Calculated properties

Crystal, Space group, Method, Average DOS within approximately ±0.4 eV of the Fermi level [states/eV per atom], Spin polarization around the Fermi energy [%], Maximum site-projected spin moment [μB]
Co₃Pt₂Cu₃, #115, GGA-PBE, 1.040, -66.02, 1.848